compound	case	theory	zero-point correction to the activation barrier (from the adsorbed state) [eV]	zero-point correction to the transition-state energy (relative to the separated reactants) [eV]	zero-point correction to the adsorption energy before reaction [eV]	zero-point correction to the reaction energy (from the separated reactants to the separated products) [eV]
Cl-covered Si(001)-2×1	reaction AsH3(g) + Cl* → AsH2* + HCl(g) (exchange with a surface group; the two bonds swap partners) at a surface Si atom, 2.36 nm² cell	r2SCAN+rVV10	-0.03	-0.01	0.02	-0.01